Relaxed structures from a DFT study of the etch step (*Si)2(*SiH)Si• + FNO(g) → (*Si)2(*SiH)SiF + NO(g) (the dangling bond taking F from FNO) on Si(100)-(2×1), with one H on each dimer atom

They can include metastable forms, forms that only their symmetry keeps from distorting, and reference structures, such as a clean host or a free molecule. Many lattices were held, and may come from another functional. Learned potentials proposed many of the starting structures, and made any amorphous part.

A slab (1 F, 23 H, 1 N, 1 O and 56 Si atoms, net moment 1 μB), relaxed in r2SCAN+rVV10 with the first 32 atoms held:
82
Lattice="10.8715 0 0 0 10.8715 0 0 0 25" pbc="T T F"
H 0.806 0.806 6.005
H 6.239 0.804 6
H 1.912 1.912 6.005
H 7.35 1.914 6
H 3.524 3.524 6.005
H 8.957 3.522 6
H 4.63 4.63 6.005
H 10.068 4.632 6
H 0.804 6.239 6
H 6.242 6.242 6.005
H 7.348 7.348 6.005
H 1.914 7.35 6
H 3.522 8.957 6
H 8.959 8.959 6.005
H 4.632 10.068 6
H 10.066 10.066 6.005
Si 0 0 6.928
Si 5.436 0 6.928
Si 2.718 2.718 6.928
Si 8.154 2.718 6.928
Si 0 5.436 6.928
Si 5.436 5.436 6.928
Si 2.718 8.154 6.928
Si 8.154 8.154 6.928
Si 4.077 1.359 8.287
Si 9.513 1.359 8.287
Si 1.359 4.077 8.287
Si 6.795 4.077 8.287
Si 4.077 6.795 8.287
Si 9.513 6.795 8.287
Si 1.359 9.513 8.287
Si 6.795 9.513 8.287
Si 8.134 0.022 9.641
Si 5.461 2.692 9.643
Si 10.861 2.737 9.645
Si 8.166 5.416 9.637
Si 2.694 5.46 9.643
Si 0.024 8.132 9.641
Si 5.417 8.166 9.64
Si 2.738 10.859 9.644
Si 1.38 1.376 10.946
Si 4.074 4.073 10.914
Si 6.79 6.788 10.933
Si 9.519 9.517 10.918
Si 6.799 1.356 11.081
Si 9.506 4.077 11.054
Si 1.359 6.798 11.081
Si 4.076 9.506 11.057
Si 0.012 0.003 12.235
Si 5.423 5.412 12.246
Si 8.16 8.154 12.231
Si 2.748 2.741 12.28
Si 8.178 2.714 12.468
Si 10.841 5.44 12.451
Si 2.718 8.173 12.472
Si 5.44 10.843 12.454
Si 9.611 1.288 13.725
Si 4.033 1.387 13.719
Si 1.372 4.018 13.711
Si 6.757 4.156 13.711
Si 4.168 6.753 13.707
Si 9.445 6.881 13.723
Si 6.882 9.439 13.717
Si 1.296 9.607 13.734
Si 7.661 5.951 14.943
Si 5.96 7.655 14.943
Si 10.376 8.669 14.944
Si 8.67 10.372 14.934
Si 2.229 0.519 14.972
Si 0.516 2.217 14.973
Si 5.255 2.915 15.018
Si 2.922 5.229 14.975
N 3.934 3.938 15.691
H 5.907 2.286 16.196
F 2.229 5.985 16.203
H 8.022 5.564 16.337
H 5.571 8.022 16.335
H 10.738 8.293 16.339
H 8.283 10.748 16.325
H 2.599 0.117 16.358
H 0.099 2.589 16.353
O 3.242 3.274 16.593
